Computed values

crystal, system, method, result
entrance-channel complex of the gas-phase SiCl4 + N2H4 → SiCl3NHNH2 + HCl protolysis, multiplicity: singlet, ωB97X-D3(BJ), interatomic distance R(Si-Cl) for the bond cleaved during the reaction 2.08 Å; Mayer bond order of the Si–Cl bond broken in the reaction 1.10; interatomic distance R(H-N) for the bond cleaved during the reaction 1.02 Å; Mayer bond order of the H–N bond broken in the reaction 0.98; silicon–nitrogen distance for the bond that the reaction forms 2.04 Å; MBO of the Si–N bond that forms in the reaction 0.70
pre-reactive complex in the gas-phase insertion reaction of SiCl(CH3)3 with SiH2 to give CH3Si(CH3)2SiH2Cl, multiplicity: singlet, ωB97X-D3(BJ), interatomic distance R(Si-Cl) for the bond cleaved during the reaction 2.13 Å; Mayer bond order of the Si–Cl bond broken in the reaction 0.88; interatomic distance for the Si-Si bond made in the reaction 3.73 Å; bond order (Mayer) of the Si-Si bond created by the reaction 0.03; silicon–chlorine distance for the bond that the reaction forms 2.48 Å; MBO of the Si–Cl bond that forms in the reaction 0.44
transition state in the aqueous cleavage of the Si-Cl bond of Si(OSiH3)(OH)2-Cl (a cluster model of SiO2 with leftover Cl) by OH⁻, "3 further explicit waters, etchant at 1 mol/L, direct path with no adduct; at this point: Si-O forms and Si-Cl breaks", B3LYP-D4/C-PCM, Si–Cl_LG distance (LG: leaving group) 2.302 Å; unsigned wavenumber of the imaginary mode 155 cm^-1; forming Si–O bond distance 2.189 Å; ∠(incoming group···central atom–leaving group) 171 °
transition state in the aqueous cleavage of the Si-Cl bond of Si(OH)3-Cl by OH⁻, "3 further explicit waters, etchant at 1 mol/L, direct path with no adduct; at this point: Si-O forms, Si-Cl breaks and 2 H transfers", B3LYP-D4/C-PCM, Si–Cl_LG distance (LG: leaving group) 2.282 Å; unsigned wavenumber of the imaginary mode 153 cm^-1; forming Si–O bond distance 2.183 Å; ∠(incoming group···central atom–leaving group) 171 °